At the ωB97X-D3(BJ) level, gaseous ZrCl3(StBu)⁺ (doublet, cation of: (tert-butanethiolato)trichlorozirconium) shows a maximum Cl-Zr-S angle of 110 degrees.